Calculated properties

Within DFT (r2SCAN), monoclinic Mn₂PdPtTe₈ (C2/m, #12) (remark: doubtful: it includes the strain energy of another functional's geometry) is found to have a MnPdTe₄–MnPtTe₄ mixing energy (P2/m endmembers as reference) of 0.006 meV/atom.